Calculated properties

[r²SCAN+D3(BJ)] monoclinic TeSe2 (space group No. 5): lattice constant a = 7.646 Å, b-axis lattice constant = 4.272 Å, c = 5.329 Å
[r2SCAN meta-GGA] MgLaSn (space group P63/mmc): lattice constant a = 4.979 Å, c = 7.793 Å
[r2SCAN meta-GGA] trigonal Al3B3As4Sb2 (space group No. 156), point defect Si_As (site 2 of 4), 1 in 12: lattice constant a = 3.776 Å, c = 19.25 Å, average nearest-neighbor distance at the 4-coordinate dopant site = 2.253 Å, volumetric strain based on volume per atom = -1.137 %
[r2SCAN meta-GGA] orthorhombic Ge5Si2 (space group No. 44): lattice constant a = 3.964 Å, b-axis lattice constant = 27.71 Å, c = 5.593 Å
[r2SCAN meta-GGA] orthorhombic Ba3InSe4Br (space group No. 69): lattice constant a = 12.37 Å, b-axis lattice constant = 12.37 Å, c = 15.07 Å
[r2SCAN meta-GGA] RbCuC2 (space group P42/mmc), Ge substituting for C, 1 in 16: lattice constant a = 4.924 Å, c = 8.259 Å, average distance from the dopant site to its nearest neighbor = 1.723 Å, volumetric strain based on volume per atom = 0.253 %
[r2SCAN meta-GGA] monoclinic Rb2In2As2O (space group No. 12), point defect S_O, 1 in 4: lattice constant a = 13.40 Å, b-axis lattice constant = 4.311 Å, c = 8.161 Å, average nearest-neighbor distance at the 2-coordinate dopant site = 2.480 Å, volumetric strain based on volume per atom = 3.670 %
[r2SCAN meta-GGA] In4Ga3N7 (space group Cm), Ti substituting for In (site 3 of 4), 1 in 12: lattice constant a = 5.834 Å, b-axis lattice constant = 3.367 Å, c = 19.55 Å, average nearest-neighbor distance at the 4-coordinate dopant site = 1.929 Å, volumetric strain based on volume per atom = -0.857 %
[DFT (PBEsol)] tetragonal AgGa2Se4 (space group No. 82), point defect Zn_Ga (site 2 of 2), 1 in 10: lattice constant a = 5.534 Å, c = 10.89 Å, average nearest-neighbor distance at the 4-coordinate dopant site = 2.446 Å, volumetric strain based on volume per atom = -0.739 %
[DFT (PBEsol)] Rb2O, thin film exposing the (10-10) face, about 14 Å thick: lattice constant a = 4.142 Å, b-axis lattice constant = 14.66 Å, mean nearest-neighbour (NN) spacing = 2.662 Å, thickness t measured between outermost atomic centres = 13.41 Å
[r2SCAN meta-GGA] NbIr3 (space group Pm-3m), Cr substituting for Ir, 1 in 24: lattice constant a = 3.899 Å, average nearest-neighbor distance at the 12-coordinate dopant site = 2.756 Å, volumetric strain based on volume per atom = -0.026 %
[DFT (PBEsol)] tetragonal Co5Ga4Ge (space group No. 123): lattice constant a = 2.843 Å, c = 14.30 Å, ρ_calc = 9.286 g/cc, mean nearest-neighbour (NN) spacing = 2.457 Å, minimum distance between any two atoms = 2.447 Å
[r2SCAN meta-GGA] tetragonal SrPt2GaAl (space group No. 119), point defect Cu_Pt, 1 in 10: lattice constant a = 4.236 Å, c = 11.05 Å, average nearest-neighbor distance at the 5-coordinate dopant site = 2.560 Å, volumetric strain based on volume per atom = -0.480 %
[HSE06 hybrid DFT] rhombohedral CsRb2Au3As2 (space group No. 166): lattice constant a = 6.493 Å, c = 20.88 Å, ρ_calc = 6.826 g/cc, mean nearest-neighbour (NN) spacing = 2.929 Å, average distance from As to its 3 nearest neighbors = 2.497 Å
[r2SCAN meta-GGA] tetragonal Ca4RhPd3 (space group No. 123): lattice constant a = 4.903 Å, c = 6.969 Å
[r2SCAN meta-GGA] GeCu2O4 (space group C2/c), Pb substituting for Ge, 1 in 4: lattice constant a = 7.996 Å, b-axis lattice constant = 7.959 Å, c = 6.367 Å, average nearest-neighbor distance at the 4-coordinate dopant site = 2.102 Å, volumetric strain based on volume per atom = 3.998 %